r2SCAN+rVV10 predicts that CaLa3N [Pm-3m] has a magnetic moment of 0.0 μB per atom.

revTPSS gives WMoGa2B2 [Pmmn] a formation energy of -0.3 eV per atom.

DFT (r2SCAN) predicts that Mg12Ni5Ti2O21 [C2] has a formation energy of -2.5 eV per atom.

DFT (r2SCAN) gives Sc18Co8Ga4GeSi [P4/mmm] a bulk modulus of 84 GPa.

DFT (r2SCAN) gives BiAlO3 [I4/m] a surface energy of the lowest termination of the easiest face of 0.60 J/m².

DFT (r2SCAN) gives a (112)-oriented surface of ordered HfOs2Sn0.5Si0.5 [P4/mmm] a surface energy of 2.2 J/m².

DFT (r2SCAN) predicts that Ti5N7 [P4/mmm] has a magnetic moment of 0.0 μB per atom.

r2SCAN+rVV10 gives PdO2 [Pnnm] a formation energy of -0.5 eV per atom.

DFT (r2SCAN) predicts that Tm6GaSb2 [P-62m] has a formation energy of -0.8 eV per atom.

DFT (r2SCAN) predicts that Sr29Sm2O32 [I4/mmm] (remark: 4f moments left out) has a magnetic moment of 0.0 μB per atom.

DFT (r2SCAN) gives LiCa2YS4 [Cmmm] a magnetic moment of 0.0 μB per atom.

hybrid DFT (HSE06) gives RbBa3TaO6 [R-3c] a calculated least direct gap of 5.11 eV.

r2SCAN+rVV10 predicts that LiTlZn2S4 [I-42m] has a volume of 21 Å³ per atom.

r2SCAN+rVV10 gives Sn3O2F2 [P21/c] a volume of 17 Å³ per atom.

r2SCAN (on a learned potential's structures, which DFT didn't relax again where its forces were small, with any size correction from that potential's own relaxations) predicts that scandium borate [Pnma] (ion: Cu, by: interstitial, directions: 1) has a migration barrier for interstitial Cu along the easiest path of 1.11 eV.

r2SCAN+rVV10 gives the (111) surface of Na2LuBiTe4 [P2/m] an ionization energy of 5.0 eV.

DFT (r2SCAN) predicts that a (010)-oriented surface of HfW2B3 [Cmcm] has a surface energy of 3.3 J/m².

r2SCAN+rVV10 predicts that Pb4CdTe5 [I4/m] has a bulk modulus of 46 GPa.

DFT (r2SCAN) gives YZrOs4 [P63mc] a shear modulus of 74 GPa and a Young's modulus of 202 GPa.

DFT-PBEsol predicts that moganite (silica) has a formation energy of -2.8 eV per atom. In experiments on SiO2 (α-tridymite), the formation enthalpy is -909.06 kJ/mol (298 K).

DFT (r2SCAN) gives KNaBa3Al6O12 [R-3m] a formation energy of -3.0 eV per atom.

DFT (r2SCAN) predicts that Ir5PtBeZnAl4 [Imm2] has a bulk modulus of 244 GPa.

r2SCAN+rVV10 predicts that a (01-15)-oriented surface of LiPaO3 [R-3m] has a surface energy of 1.0 J/m².

the study of a defect in HSE06 (with r2SCAN's lattice and size correction) gives Te vacancy in K3HgInTeS3 [P21/c] a defect's donor level by HSE06, below the conduction-band bottom of 1.61 eV and a defect's deepest level by HSE06, from the nearer band edge of 0.81 eV.